We ran HSE06 on substitutional Pt on the Hf site in HfZrO4 in Pc (polar orthorhombic phase, Hf and Zr in alternate (001) planes, charge -1, spin 1/2, about C1 symmetry, nucleus: O with 2 Zr at 1.99 to 2.09 Å and 1 Pt at 2.20 Å, 2.2 Å from the atom with the most spin) and found that its isotropic ¹⁷O hyperfine coupling a is -96.2 MHz, its axial ¹⁷O hyperfine coupling b (A∥ = a + 2b) is -32.4 MHz, its quadrupole coupling eQVzz/h of ¹⁷O is -4.10 MHz, its field-gradient asymmetry η is 0.47, its net spin on the atom (in its Voronoi cell) is 0.196 electrons and its net s spin on the atom (in its PAW sphere) is 0.012 electrons. When substitutional Ag on the In site in cubic In2O3 (charge -1, spin 1/2, on the In site with 6 O at a mean 2.19 Å, about C2 symmetry, nucleus: O with 1 Ag at 2.12 Å and 3 In at 2.15 to 2.20 Å, 2.12 Å from the atom with the most spin, mean of 2 alike) is calculated with PBEsol on HSE06 geometries, the isotropic ¹⁷O hyperfine coupling a is -50.9 MHz, the axial ¹⁷O hyperfine coupling b (A∥ = a + 2b) is -21.7 MHz and the net spin on the atom (in its Voronoi cell) is 0.138 electrons. When substitutional Os on the Hf site in monoclinic HfO2 (charge -1, spin 1/2, about C1 symmetry, nucleus: O with 3 Hf at 2.12 to 2.26 Å and 1 Os at 2.18 Å, 2.18 Å from the atom with the most spin) is calculated with HSE06, the isotropic ¹⁷O hyperfine coupling a is -9.22 MHz, the axial ¹⁷O hyperfine coupling b (A∥ = a + 2b) is -3.59 MHz, the quadrupole coupling eQVzz/h of ¹⁷O is -2.41 MHz, the field-gradient asymmetry η is 0.38, the net spin on the atom (in its Voronoi cell) is 0.020 electrons and the net s spin on the atom (in its PAW sphere) is 0.001 electrons. When a vacancy–Sr defect pair (V_O–Sr_Zr) in baddeleyite (ZrO2) (charge +1, spin 1/2, on the O site with 3 Zr at a mean 2.09 Å, about C1 symmetry, nucleus: O with 3 Zr at 2.17 to 2.34 Å and 1 O at 2.24 Å, with the most spin) is calculated with DD-PBE0 on HSE06 geometries (remark: this charge is never the stable one), the isotropic ¹⁷O hyperfine coupling a is -39.0 MHz, the axial ¹⁷O hyperfine coupling b (A∥ = a + 2b) is -110 MHz, the quadrupole coupling eQVzz/h of ¹⁷O is -12.7 MHz and the net spin on the atom (in its Voronoi cell) is 0.721 electrons. We ran HSE06 on substitutional Os on the Ti site in tetragonal SrTiO3 (charge +3, spin 1/2, about C1 symmetry, nucleus: O with 1 Os at 1.82 Å, 1 Ti at 2.22 Å and 2 Sr at 2.77 to 2.82 Å, 1.82 Å from the atom with the most spin) (remark: some of the distortion may be the host's own) and found that its isotropic ¹⁷O hyperfine coupling a is 2.17 MHz, its axial ¹⁷O hyperfine coupling b (A∥ = a + 2b) is -2.33 MHz, its quadrupole coupling eQVzz/h of ¹⁷O is -1.22 MHz, its field-gradient asymmetry η is 0.03, its net spin on the atom (in its Voronoi cell) is -0.026 electrons and its net s spin on the atom (in its PAW sphere) is -0.001 electrons. We ran r2SCAN on HSE06 geometries on Be on Ga's site next to interstitial H in β-Ga2O3 in C2/m (charge +1, spin 1/2, on the Ga site with 4 O at a mean 1.84 Å, about C1 symmetry, nucleus: O with 1 Be at 1.73 Å and 2 Ga at 1.93 to 2.11 Å, with the most spin) (remark: in a test radical the isotropic part was over 25% off the all-electron value) and found that its isotropic ¹⁷O hyperfine coupling a is -97.6 MHz and its axial ¹⁷O hyperfine coupling b (A∥ = a + 2b) is -101 MHz. When a Si–Si defect pair (Si_Y–Si_Y) in bixbyite Y2O3 (charge +1, spin 1/2, on the Y site with 6 O at a mean 2.28 Å and the Y site with 6 O at a mean 2.28 Å, about C1 symmetry, nucleus: O with 4 Y at 2.24 to 2.29 Å, 4.23 Å from the atom with the most spin) is calculated with PBEsol on HSE06 geometries (remark: this charge is never the stable one), the isotropic ¹⁷O hyperfine coupling a is -14.0 MHz, the axial ¹⁷O hyperfine coupling b (A∥ = a + 2b) is -2.66 MHz, the quadrupole coupling eQVzz/h of ¹⁷O is -1.02 MHz and the net spin on the atom (in its Voronoi cell) is 0.054 electrons. We ran DD-PBE0 on HSE06 geometries on interstitial H next to interstitial H in theta-Al2O3 in C2/m (charge +1, spin 1/2, about C1 symmetry, nucleus: O with 3 Al at 1.78 to 1.92 Å, 2.19 Å from the atom with the most spin) (remark: this charge is never the stable one) and found that its isotropic ¹⁷O hyperfine coupling a is -39.6 MHz, its axial ¹⁷O hyperfine coupling b (A∥ = a + 2b) is -7.19 MHz, its quadrupole coupling eQVzz/h of ¹⁷O is 2.97 MHz and its net spin on the atom (in its Voronoi cell) is 0.040 electrons. When substitutional Co on the Hf site in HfSiO4 in I4_1/amd (charge -1, spin 2, about C2v symmetry, nucleus: O with 1 Si at 1.62 Å, 1 Hf at 2.10 Å and 1 Co at 2.12 Å, 2.12 Å from the atom with the most spin, mean of 2 alike) is calculated with r2SCAN on HSE06 geometries (remark: in a test radical the isotropic part was over 25% off the all-electron value), the isotropic ¹⁷O hyperfine coupling a is -14.5 MHz and the axial ¹⁷O hyperfine coupling b (A∥ = a + 2b) is -6.10 MHz. When Ru on Ti's site in rutile TiO2 in P42/mnm (charge -1, spin 1/2, about D2h symmetry, nucleus: O with 2 Ti at 1.93 to 1.94 Å and 1 Ru at 2.00 Å, 2.0 Å from the atom with the most spin, mean of 2 alike) is calculated with DD-PBE0 on HSE06 geometries, the isotropic ¹⁷O hyperfine coupling a is 1.87 MHz, the axial ¹⁷O hyperfine coupling b (A∥ = a + 2b) is -6.34 MHz, the quadrupole coupling eQVzz/h of ¹⁷O is -3.01 MHz and the net spin on the atom (in its Voronoi cell) is 0.044 electrons. We ran HSE06 on an Y–Ge defect pair (Y_La–Ge_La) in A-La2O3 (charge 0, spin 1/2, about Cs symmetry, nucleus: O with 1 Ge at 1.93 Å and 3 La at 2.51 to 2.53 Å, 1.93 Å from the atom with the most spin, mean of 2 alike) (remark: this charge is never the stable one) and found that its isotropic ¹⁷O hyperfine coupling a is -102 MHz, its axial ¹⁷O hyperfine coupling b (A∥ = a + 2b) is -19.8 MHz, its quadrupole coupling eQVzz/h of ¹⁷O is -4.60 MHz, its field-gradient asymmetry η is 0.09, its net spin on the atom (in its Voronoi cell) is 0.137 electrons and its net s spin on the atom (in its PAW sphere) is 0.012 electrons. We ran DD-PBE0 on HSE06 geometries on substitutional Zn on the Mg site in periclase (MgO) (charge +1, spin 1/2, about D2h symmetry, nucleus: O with 6 Mg at 2.09 to 2.12 Å, 3.01 Å from the atom with the most spin, mean of 4 alike) and found that its isotropic ¹⁷O hyperfine coupling a is -0.68 MHz, its axial ¹⁷O hyperfine coupling b (A∥ = a + 2b) is -1.59 MHz, its quadrupole coupling eQVzz/h of ¹⁷O is -0.35 MHz and its net spin on the atom (in its Voronoi cell) is 0.008 electrons. We ran PBEsol on HSE06 geometries on a vacancy–vacancy defect pair (V_Si–V_O) in ZrSiO4 in I4_1/amd (charge -3, spin 1/2, about Cs symmetry, nucleus: O with 1 Si at 1.60 Å and 2 Zr at 2.12 to 2.26 Å, 5.82 Å from the atom with the most spin) and found that its isotropic ¹⁷O hyperfine coupling a is -11.8 MHz, its axial ¹⁷O hyperfine coupling b (A∥ = a + 2b) is -1.04 MHz, its quadrupole coupling eQVzz/h of ¹⁷O is -2.43 MHz and its net spin on the atom (in its Voronoi cell) is 0.008 electrons. We ran r2SCAN on HSE06 geometries on a N–N defect pair (N_O–N_O) in rutile GeO2 (charge 0, spin 1, about C2h symmetry, nucleus: O with 3 Ge at 1.86 to 1.91 Å, 2.89 Å from the atom with the most spin, mean of 4 alike) (remark: in a test radical the isotropic part was over 25% off the all-electron value) and found that its isotropic ¹⁷O hyperfine coupling a is 1.56 MHz and its axial ¹⁷O hyperfine coupling b (A∥ = a + 2b) is 0.16 MHz.